Computed values

K₂CuZnSb₂ [P-6m2, hexagonal], (0001) face by r2SCAN+rVV10 → surface energy 0.51 J/m2
Mg₂RhPdIn₂ [P-4m2, tetragonal], (100) face by r2SCAN meta-GGA → surface energy 0.99 J/m2